Computed values

Within r2SCAN, an O atom (bonded to 1 In, 1 Ga and 1 Zn; 3.90 Å from the defect) at interstitial H (charge +1; as a hydroxyl; nearest metals Zn at 2.5 Å, Ga at 2.5 Å, In at 2.6 Å, Zn at 2.6 Å and In at 2.9 Å) in amorphous form of InGaZnO4 (remark: such values missed their lab check; a learned potential made the glass; includes a lasting rearrangement of the glass; the sign means little, as η is near 1) is found to have a ¹⁷O quadrupolar coupling constant C_Q of 3.59 MHz and an asymmetry parameter of the nuclear quadrupole interaction of 0.96.